crystal  space group  case  method  remark  result  experimental value
Ga₃AlP₃Sb  Pmm2, orthorhombic  -  PET-OMat-S (machine-learned potential)  -  compression modulus 66 GPa  -
GeBi₂Te₄  R-3m, rhombohedral  two-dimensional (2D) nanosheet, 2 layers thick  vdW-DF-cx  -  ionisation energy 4.85 eV  -
Hf₃NbN₄  Pm-3m, cubic  Zr atom occupying a Hf lattice site, x_Zr = 8.33%  AM05  -  electronic DOS in a window of about ±0.4 eV centered on the Fermi energy 0.389 states/eV per atom  -
Au2O3  Fdd2  -  HSE06@PBE  -  computed lowest direct band-gap energy E_dir 2.780 eV  -
Ni₄Si₃Ge  Pm, monoclinic  -  DFT-PBE  -  electronic DOS in a window of about ±0.4 eV centered on the Fermi energy 0.299 states/eV per atom; energy relative to the composition-weighted average of NiGe and NiSi in their Pnma forms 8.746 meV atom⁻¹  -
SnSi₃CGe₃  Cm, monoclinic  -  DFT-PBEsol  -  E_f 0.17 eV atom⁻¹  -
Li4ZrTiO6  C2  Mg substituting for Li (site 4 of 4), 25% Mg  DFT-PBEsol  -  lattice parameter along the a axis 5.174 angstrom; lattice constant b 9.005 angstrom; unit cell dimension c 5.118 angstrom; mean distance between the dopant and its 6 nearest neighbours 2.092 angstrom; per-atom volume change ΔV/V0 1.534 %  -
ZrTiO4  I-4m2  (100) surface, 7.8 Å film  DFT-PBE  -  specific surface energy 0.57 J m-2  -
YInAl₂O₆  R32, rhombohedral  -  SevenNet-l3i5 (machine-learned potential)  doubtful: the cell and its end members may not have kept one structure  energy relative to the composition-weighted average of YAlO₃ and InAlO₃ in their R-3c forms 9.270 meV atom⁻¹  -
BiSbS₃  -  two-dimensional (2D) nanosheet  DFT-PBE  -  ionisation energy 6.00 eV  -
InGaAl₂PN₃  Pm, monoclinic  -  DFT-PBE  -  V/N 15.7 Å^3/atom  -
α-quartz GeO₂  -  -  DFT-PBEsol  -  E_f -1.61 eV atom⁻¹  formation enthalpy = -132.6 kcal/mol (hexagonal)
rock-salt RbBr  Fm-3m  (110) surface, 9.7 Å film  DFT-PBEsol  -  ionisation energy 5.52 eV  -
NaLiTa₂O₆  R3, rhombohedral  neutral vacancy on the Na sublattice, 40-atom simulation cell, with respect to the elemental phases  DFT-r2SCAN  -  formation enthalpy 5.70 eV  -
NbN  P-3m1  Cl substituting for N, 1 in 18  DFT-PBEsol  -  electronic DOS in a window of about ±0.4 eV centered on the Fermi energy 0.334 states/eV per atom  -
GeSiO₄  P2₁, monoclinic  B atom occupying a Si lattice site, 1 of 4 replaced  SCAN  -  net spin magnetic moment per cell 1 Bohr magnetons; largest local magnetic moment (spin contribution) 0.309 Bohr magnetons  -
SrIn₂  P6₃/mmc, hexagonal  -  DFT-PBE  -  electronic DOS in a window of about ±0.2 eV centered on the Fermi energy 0.145 states/eV per atom  -
(11-20)-oriented TiMoN₂ surface  P-3m1, trigonal  9.9-Å-thick slab  DFT (LDA)  -  mean nearest-neighbour distance 2.059 angstrom; geometric slab thickness excluding atomic radii 8.322 angstrom; separation of the closest pair of atoms 1.998 angstrom  -
Ti4Fe3Co  Im-3m  -  DFT-PBEsol  -  computed energy gap 0.00 eV  -
FePt  -  thin film exposing the (110) face, ≈8 Å thick, Fe → Co substitution at the outermost Fe sites  DFT-PBEsol  -  electronic DOS in a window of about ±0.2 eV centered on the Fermi energy 1.118 states/eV per atom; degree of spin polarisation around EF -49.83 %; largest local magnetic moment (spin contribution) 2.929 Bohr magnetons  -
La₃Co₄Sn₁₃  Pm-3n, cubic  neutral Sn on the Co site, 40 atoms per supercell  LAK  -  electronic DOS in a window of about ±0.4 eV centered on the Fermi energy 0.375 states/eV per atom  -
Li4CaPbTa4O14  Cmmm  -  MACE-MPA-0 (machine-learned potential)  -  maximum zone-centre phonon frequency ω_max of the modelled cell 898.3 cm⁻¹  -
tetradymite-type Sb2SeTe2  R-3m  sheet, 2 layers  PBE+D3  -  EA 4.35 eV  -
Ge₂ScSb₃Se₄Te₄  C222, orthorhombic  -  DFT-PBE  -  volumetric mass density 5.578 g/cm³; mean nearest-neighbour distance 2.870 angstrom; lattice parameter along the a axis 8.304 angstrom; lattice constant b 11.95 angstrom; unit cell dimension c 8.290 angstrom; average distance from Sc to its 6 nearest neighbors 2.837 angstrom  -
Ge₂As₂Te₅  P-3m1, trigonal  neutral vacancy on the Te sublattice (next to 3 As), 36 atoms per supercell  r2SCAN+rVV10  doubtful: the moment doesn't fit the electron count, so bands are partly filled on this k-mesh  net spin magnetic moment per cell 1.556 Bohr magnetons; largest local magnetic moment (spin contribution) 0.196 Bohr magnetons  -
GeSc₂Se₂Te₂  R3m, rhombohedral  Br atom occupying a Se lattice site (3-fold site), 1 of 8 replaced  DFT (LDA)  doubtful: it includes the strain energy of another functional's geometry  energy of substitution -0.57 eV  -
SnSb₂S₂Te₂  -  neutral vacancy on the Sb sublattice (next to 3 S and 3 Te) in a sheet, in-plane strain εxx = εyy = -0.5%, 28 atoms per cell  DFT-PBEsol  doubtful: the moment doesn't fit the electron count, so bands are partly filled on this k-mesh  net spin magnetic moment per cell 0.520 Bohr magnetons; largest local magnetic moment (spin contribution) 0.028 Bohr magnetons  -
MoSeTe  C2/m, monoclinic  two-dimensional (2D) nanosheet, 2 layers thick  GLLB-SC  -  computed energy gap 1.48 eV  -
CaMg₂  P6₃/mmc, hexagonal  neutral vacancy on the Mg sublattice (6-fold site), 36 atoms per supercell  DFT-r2SCAN  -  largest displacement magnitude among host-lattice atoms 0.043 angstrom  -
InN  -  (10-10) film, about 12 Å thick, with Sc for the outermost In  DFT-PBE  -  EA 2.87 eV  -
(001)-oriented Pt2Mo-type VNi₂ surface  -  18.8-Å-thick slab  DFT-PBEsol  -  electronic DOS in a window of about ±0.2 eV centered on the Fermi energy 1.049 states/eV per atom  -
Mg3La  Fm-3m  Zr substituting for La, 1 in 8  DFT (LDA)  doubtful  energy of substitution 1.30 eV  -